We ran CCSD(T)//ωB97X-D3(BJ) on electron-attachment-induced SH loss from gas-phase HfH₃(SH) giving HfH₃⁻ (remark: not checked against measurements; a ground state's spin is unsure; spin-contaminated) and found that its Eth (thermochemical, 0 K) is 3.70 eV.

When the gas-phase dissociative electron attachment e⁻ + TeCl(OEt) → TeCl⁻ + OEt is calculated with ωB97M-V//ωB97X-D3(BJ) (remark: not checked against measurements; a structure keeps a stray imaginary mode), the Eth (thermochemical, 0 K) is -0.16 eV.

When the SeBr⁻ + Br dissociation channel of electron attachment to an isolated SeBr₂ molecule is calculated with r²SCAN-D4//ωB97X-D3(BJ) (remark: not checked against measurements), the Eth (thermochemical, 0 K) is -0.29 eV.

When the gas-phase dissociative electron attachment e⁻ + SiHClI2 → SiClI2⁻ + H is calculated with r²SCAN-D4//ωB97X-D3(BJ) (remark: not checked against measurements), the Eth (thermochemical, 0 K) is 0.46 eV.

When the gas-phase dissociative electron attachment e⁻ + Mo(iPrCp) → Mo + iPrCp⁻ is calculated with r²SCAN-D4//ωB97X-D3(BJ) (remark: not checked against measurements), the Eth (thermochemical, 0 K) is 0.41 eV.

We ran B2GP-PLYP-D3(BJ)//ωB97X-D3(BJ) on the gas-phase dissociative electron attachment e⁻ + AlMe2(OCH2CF3) → AlMe2⁻ + OCH2CF3 (remark: not checked against measurements) and found that its Eth (thermochemical, 0 K) is 4.41 eV.

When dissociative electron attachment to gas-phase Bi(SH) giving Bi⁻ + SH is calculated with B2GP-PLYP-D3(BJ)//ωB97X-D3(BJ) (remark: not checked against measurements), the Eth (thermochemical, 0 K) is 1.22 eV.

When the electron-induced dipolar dissociation of gaseous CFCl into F⁻ and CCl⁺ is calculated with ωB97M-V//ωB97X-D3(BJ) (remark: not checked against measurements), the Eth (thermochemical, 0 K) is 10.48 eV.

When the gas-phase dissociative electron attachment e⁻ + SiH3O → Si(O)H2⁻ + H (parent molecule: siloxy radical) is calculated with B2GP-PLYP-D3(BJ)//ωB97X-D3(BJ) (remark: not checked against measurements), the Eth (thermochemical, 0 K) is 0.41 eV.

When the gas-phase dissociative electron attachment e⁻ + As(O)H → AsO + H⁻ is calculated with PBE0-D3(BJ)//ωB97X-D3(BJ) (remark: not checked against measurements), the Eth (thermochemical, 0 K) is 1.83 eV.

When the gas-phase dissociative ionization e⁻ + WH3 → WH2⁺ (rearranged) + H + 2 e⁻ is calculated with ωB97M-V//ωB97X-D3(BJ) (remark: not checked against measurements), the Eth (thermochemical, 0 K) is 11.24 eV.

We ran r²SCAN-D4//ωB97X-D3(BJ) on the gas-phase ion-pair formation e⁻ + tBu → CMe2⁺ + CH3⁻ + e⁻ (parent molecule: tert-butyl radical) (remark: not checked against measurements) and found that its Eth (thermochemical, 0 K) is 11.41 eV.